First-principles data

| Compound | System | Theory | Remark | Result |
|---|---|---|---|---|
| gaseous IrCp(CO)(NH3) | name: ammine(carbonyl)(cyclopentadienyl)iridium | G0W0@ωB97X-D3(BJ)//ωB97X-D3(BJ) | not checked against measurements | negative of the energy of occupied level 19 relative to vacuum, counted from the highest, degenerate levels grouped 22.4 eV; negative of the energy of occupied level 20 relative to vacuum, counted from the highest, degenerate levels grouped 26.9 eV; negative of the energy of occupied level 21 relative to vacuum, counted from the highest, degenerate levels grouped 29.3 eV; negative of the energy of occupied level 22 relative to vacuum, counted from the highest, degenerate levels grouped 32.5 eV |
| gaseous WEtCl5 | name: pentachloro(ethyl)tungsten | G0W0@ωB97X-D3(BJ)//ωB97X-D3(BJ) | not checked against measurements | negative of the energy of occupied level 19 relative to vacuum, counted from the highest, degenerate levels grouped 25.9 eV |